Calculated properties

Na₂Ge₂O₅ (sodium digermanate) (P2₁/c)
functional: r2SCAN
modulus of rigidity (G): 27 GPa
E: 67 GPa

NiEr₃Si₃ (C2/m)
functional: r2SCAN
modulus of rigidity (G): 72 GPa
E: 177 GPa

InBi₂NaO₆ (R3)
functional: r2SCAN
modulus of rigidity (G): 48 GPa
E: 126 GPa

Na₂Sr₂Ti₄VSi₂O₂₀P (Pc)
functional: r2SCAN
modulus of rigidity (G): 45 GPa
E: 110 GPa

La2CoGaO6 (R-3)
functional: r²SCAN+U
modulus of rigidity (G): 73.5 GPa
E: 196 GPa

Sb₂O₃ (antimony trioxide) (P4₂/nmc)
functional: r²SCAN+rVV10
modulus of rigidity (G): 39.9 GPa
E: 85.6 GPa

Sm₂CF₂ (P3̄m1)
functional: r2SCAN
modulus of rigidity (G): 68 GPa
E: 172 GPa

ZrAcO₂N (Pnma)
functional: r²SCAN+rVV10
modulus of rigidity (G): 101 GPa
E: 256 GPa

BaZrAs₂O₈ (C2/m)
functional: r2SCAN
modulus of rigidity (G): 32 GPa
E: 80 GPa

SrRbAs (Pnma)
functional: r²SCAN+rVV10
modulus of rigidity (G): 13.3 GPa
E: 34.1 GPa

SnZn₆O₈ (Fm3̄m)
functional: r2SCAN
modulus of rigidity (G): 63 GPa
E: 168 GPa

BiGaNi₂Hf₂ (P4̄m2), without spin polarization
functional: r2SCAN
modulus of rigidity (G): 78 GPa
E: 197 GPa

SnAg₇ (Fm3̄m)
functional: r2SCAN
modulus of rigidity (G): 27 GPa
E: 75 GPa

KTeF5 (Pbcm)
functional: r2SCAN
modulus of rigidity (G): 9 GPa
E: 23 GPa

Rb₃P₂F₁₂I (R3̄c)
functional: r²SCAN+rVV10
modulus of rigidity (G): 3.1 GPa
E: 8.7 GPa

BaCa3OCl6 (P63mc)
functional: r²SCAN+rVV10
modulus of rigidity (G): 18.7 GPa
E: 49.2 GPa